Q: What does DFT-PBEsol give for a (010)-oriented CoCu7 surface (space group P2_1/m) (film 5.0 angstroms in thickness)?
A: The mean distance to the nearest neighbour is 2.395 Å, the distance between the film's outermost nuclei is 3.610 Å and the shortest distance between two atoms is 2.198 Å.

Q: What does DFT-HSE06 give for a (001)-oriented Y2Ge3 surface (space group Immm) (film 12.5 angstroms in thickness) (remark: doubtful: it includes the strain energy of another functional's geometry)?
A: The surface energy is 1.83 J/m2.